{"formula": "tetragonal ordered Sc0.875In0.125N", "sg": "P4/mmm, No. 123", "xc": "PET-MAD-S 1.6 (machine-learned potential)", "bulk elastic modulus [GPa]": 196}
{"formula": "monoclinic FePd3Ni2", "sg": "P2/m, No. 10", "xc": "DFT-PBEsol", "remark": "doubtful: it relaxed to a cell whose proportions differ from the given one's by over 8%", "bulk elastic modulus [GPa]": 206}
{"formula": "orthorhombic SrPdZn", "sg": "Pnma, No. 62", "xc": "DFT-PBEsol", "bulk elastic modulus [GPa]": 62}
{"formula": "hexagonal Sc5Sb3S", "sg": "P6_3/mcm, No. 193", "xc": "MACE-MPA-0 (machine-learned potential)", "bulk elastic modulus [GPa]": 87}
{"formula": "hexagonal CrRu3", "sg": "P6_3/mmc, No. 194", "xc": "DFT-r2SCAN", "bulk elastic modulus [GPa]": 320}
{"formula": "BaCaZn", "sg": "C2/m", "xc": "PET-MAD-S 1.6 (machine-learned potential)", "bulk elastic modulus [GPa]": 19}
{"formula": "orthorhombic ordered Sr0.5Ca0.5Mg0.25Zn0.75", "sg": "Fmmm, No. 69", "xc": "MACE-MPA-0 (machine-learned potential)", "bulk elastic modulus [GPa]": 24}
{"formula": "cubic SrPdP", "sg": "P2_13, No. 198", "xc": "PET-OMat-S (machine-learned potential)", "bulk elastic modulus [GPa]": 73}
{"formula": "tetragonal Ta3Pd2", "sg": "I4/mmm, No. 139", "xc": "DFT-PBEsol", "bulk elastic modulus [GPa]": 219}
{"formula": "orthorhombic FeCu4Se2S2", "sg": "Fmm2, No. 42", "xc": "MACE-MPA-0 (machine-learned potential)", "bulk elastic modulus [GPa]": 60}
{"formula": "rhombohedral In3Ga2AlN6", "sg": "R3, No. 146", "xc": "DFT-PBEsol", "bulk elastic modulus [GPa]": 157}
{"formula": "cubic Cs2LiAlH6", "sg": "Fm-3m, No. 225", "xc": "DFT-PBEsol", "bulk elastic modulus [GPa]": 28}
{"formula": "monoclinic ordered Hf0.75Ti0.25SSe", "sg": "Pm, No. 6", "xc": "SevenNet-0+D3(BJ) (machine-learned potential)", "bulk elastic modulus [GPa]": 38}
{"formula": "trigonal GaPbIO6", "sg": "P312, No. 149", "xc": "DFT-PBEsol", "bulk elastic modulus [GPa]": 102}
{"formula": "orthorhombic Fe3InPb2", "sg": "Cmmm, No. 65", "xc": "DFT-r2SCAN", "bulk elastic modulus [GPa]": 74}
{"formula": "monoclinic ordered Mg0.125Zn0.875S0.125Se0.875", "sg": "Cm, No. 8", "xc": "DFT-PBEsol", "bulk elastic modulus [GPa]": 64}
{"formula": "hexagonal RuCo5Cu2", "sg": "P-6m2, No. 187", "xc": "PET-OMat-S (machine-learned potential)", "bulk elastic modulus [GPa]": 187}
{"formula": "hexagonal TiNbCN", "sg": "P-6m2, No. 187", "xc": "PET-MAD-S 1.6 (machine-learned potential)", "bulk elastic modulus [GPa]": 210}
{"formula": "ScAsS4", "sg": "P-1", "xc": "PET-OMAD-S+D3(BJ) (machine-learned potential)", "bulk elastic modulus [GPa]": 31}
{"formula": "monoclinic TaSn2S4Se2", "sg": "C2/m, No. 12", "xc": "rVV10", "bulk elastic modulus [GPa]": 36}
{"formula": "monoclinic Zr3Ga7", "sg": "C2/m, No. 12", "xc": "PET-OMat-S (machine-learned potential)", "bulk elastic modulus [GPa]": 93}
{"formula": "Ca2BiAsO6", "sg": "Cmc21", "xc": "MACE-MPA-0+D3(BJ) (machine-learned potential)", "bulk elastic modulus [GPa]": 73}
{"formula": "tetragonal Sc4BiTe2Se", "sg": "I4/mmm, No. 139", "xc": "PET-OMat-S (machine-learned potential)", "bulk elastic modulus [GPa]": 62}
{"formula": "Rb3KNa2Li2Te4", "sg": "Fmm2", "xc": "PET-OMat-S (machine-learned potential)", "bulk elastic modulus [GPa]": 17}
{"formula": "orthorhombic Ni2PtAg5", "sg": "Cmmm, No. 65", "xc": "DFT-PBEsol", "bulk elastic modulus [GPa]": 153}
{"formula": "W2IrRh5", "sg": "Amm2", "xc": "DFT-r2SCAN", "bulk elastic modulus [GPa]": 324}
{"formula": "rhombohedral ordered Ba0.5Sr0.25Ca0.25", "sg": "R3m, No. 160", "xc": "SevenNet-l3i5 (machine-learned potential)", "bulk elastic modulus [GPa]": 9}
{"formula": "tetragonal Al4NPAs2", "sg": "I-42m, No. 121", "xc": "DFT-PBEsol", "bulk elastic modulus [GPa]": 97}
{"formula": "SrCuO4", "sg": "P-1", "xc": "SevenNet-0 (machine-learned potential)", "bulk elastic modulus [GPa]": 48}
{"formula": "rhombohedral Ca2Pt3Cu", "sg": "R-3m, No. 166", "xc": "DFT-r2SCAN", "bulk elastic modulus [GPa]": 129}
{"formula": "orthorhombic Ti7Rh", "sg": "Immm, No. 71", "xc": "MACE-MPA-0 (machine-learned potential)", "bulk elastic modulus [GPa]": 137}
{"formula": "double perovskite Sr2IrCuO6", "xc": "DFT-PBEsol", "remark": "not the ground state", "bulk elastic modulus [GPa]": 133}